formula & system & method & remark & isotropic ¹⁷O hyperfine coupling [MHz] & principal ¹⁷O hyperfine value (smallest in size) [MHz] & principal ¹⁷O hyperfine value (middle in size) [MHz] & principal ¹⁷O hyperfine value (largest in size) [MHz] \\
\hline
underdense amorphous InGaZnO4 of density 4.75 g/cm³ & O atom (neighbours Ga at 1.87 Å (which has 4 O), In at 2.13 Å (4 O), In at 2.15 Å (4 O); 3.08 Å from the defect) at an O vacancy (charge +1; the missing O was bonded to 1 In, 1 Ga and 1 Zn; nearest metals Zn at 1.9 Å, In at 2.1 Å, Ga at 2.1 Å, Ga at 3.1 Å and Zn at 3.7 Å) & LAK on r2SCAN geometries & not checked against measurements; a learned potential made the glass; this form is never the stable one in HSE06 & -106 & -93.0 & -93.0 & -131 \\